Computed values

| formula | symmetry | system | method | remark | result |
|---|---|---|---|---|---|
| CaMnCl₄ | P2/m, monoclinic | two-dimensional (2D) nanosheet, thickness of 2 layers | PBEsol+SOC | - | magnetic moment per atom 0.83 μB/atom |
| Y3PdAl3Si2 | - | (10-10) film, about 12 Å thick (on the ordered crystal's own axes), with Gd for the outermost Y | DFT (PBEsol) | - | average distance from each atom to its closest neighbor 2.710 Å; height difference Δz between the highest and lowest atoms 10.87 Å; dNN between a substituted site and the rest of the film 2.875 Å |
| VMo₄ (010) surface | C2/m, monoclinic | film thickness 6.6 Å | DFT (r2SCAN) | - | average DOS within approximately ±0.2 eV of the Fermi level 1.035 states/eV per atom |
| Ga₂Te₅ (101) surface | I4/m, tetragonal | film thickness 15.4 Å | DFT (r2SCAN) | - | EA 4.33 eV |
| AgGa₄Al₃ | P-1, triclinic | neutral missing Ga atom (12-fold site), 32-atom supercell, referenced to the pure elements | rVV10 | doubtful: it includes the strain energy of another functional's geometry | ΔEf -0.17 eV |
| MgCd₂Zn₃Se₆ | P3m1, trigonal | neutral missing Se atom (site 5 of 6), 36-atom supercell | DFT (r2SCAN) | - | mean outward displacement of first-shell atoms from the defect site -0.010 Å; displacement d_max of the most displaced host atom 0.970 Å |
| BaCuAs | Cmcm, orthorhombic | - | DFT (r2SCAN) | - | volume 25.1 Å³/atom |
| Ba2Ir3O9 | I23 | Co substituting for Ir, 1 in 6 | DFT (PBEsol) | - | average DOS within approximately ±0.4 eV of the Fermi level 0.621 states/eV per atom; spin polarization near the Fermi level -4.95 %; cell spin magnetic moment 1.075 μ_B; maximum local spin moment 0.490 μ_B |
| CoAl3 | P-1 | neutral Al vacancy (site 5 of 7), 32-atom cell, Co-rich | BLYP | doubtful: it includes the strain energy of another functional's geometry | ΔEf 0.16 eV |
| Mn₃Fe₄ (110) surface | C2/m, monoclinic | film thickness 7.6 Å | HISS | doubtful: the result may owe much to the strain of another method's geometry | average DOS within approximately ±0.2 eV of the Fermi level 0.224 states/eV per atom; spin polarization near the Fermi level 2.91 % |
| LaZn₂GaAl | Imm2, orthorhombic | - | DFT (r2SCAN) | - | ΔHf -0.54 eV/atom |
| AgCu₂PS₄ | Pmn2₁, orthorhombic | Pd substitutional on Cu, 12.5% Pd doping | r2SCAN+D3(BJ) | - | cell spin magnetic moment 1 μ_B; maximum local spin moment 0.433 μ_B |
| Sc₃Cd₂InO₈ | Cm, monoclinic | neutral missing O atom (site 8 of 8), 28-atom supercell, referenced to the pure elements | hybrid DFT (HSE06) | doubtful: it includes the strain energy of another functional's geometry | ΔEf 2.75 eV |
| GdAlO₃ perovskite | Pnma, orthorhombic | Cd substitutional on Al, 1 out of 8 | DFT (r2SCAN) | - | cell spin magnetic moment 57 μ_B; maximum local spin moment 6.928 μ_B |
| V₅Ir₄Pt (110) surface | P4/mmm, tetragonal | film thickness 7.7 Å | hybrid DFT (HSE06) | doubtful: it includes the strain energy of another functional's geometry | surface energy 3.23 J/m2 |
| WMo2VSe8 | Pmm2 | neutral Mo interstitial, 24-atom cell, from the pure elements | r2SCAN-L | doubtful: it includes the strain energy of another functional's geometry | ΔEf 1.75 eV |
| Ti₄CoBi₂ | I4/mcm, tetragonal | - | hybrid DFT (HSE06) | doubtful: it includes the strain energy of another functional's geometry | ΔHf -0.27 eV/atom |
| CaRuZn | C2/m | Hf substituting for Ca, 1 in 12 | DFT (PBEsol) | - | average DOS within approximately ±0.4 eV of the Fermi level 0.661 states/eV per atom |
| Cu₁₀In₅B₅As₂S₁₈ | P1, triclinic | dopant pair: middle | DFT-LDA | doubtful: it includes the strain energy of another functional's geometry | pair binding energy (negative = bound) -0.370 eV |
| Ga2AlNP2 | I-4m2 | Si substituting for Al, 1 in 5 | r2SCAN+D3(BJ) | - | computed largest eigenvalue gap in the neighborhood of the Fermi level 0.969 eV; computed energy of the lowest unoccupied state relative to the highest occupied state 0.000 eV |
| Zr₂N (110) surface | I4₁/amd, tetragonal | film thickness 7.9 Å | vdW-DF | doubtful: it includes the strain energy of another functional's geometry | surface energy 2.24 J/m2 |
| GdTlSe2 | R-3m | (11-20) surface, 4.1 Å film | DFT (PBEsol) | - | EA 3.83 eV |
| VAu₃ | Pm-3m, cubic | - | DFT (PBEsol) | - | spin polarization near the Fermi level 53.56 %; maximum local spin moment 2.633 μ_B |
| ordered PbS₀.₅Se₀.₅ | Cmmm, orthorhombic | - | PET-OMat-S (machine-learned potential) | - | incompressibility 48 GPa |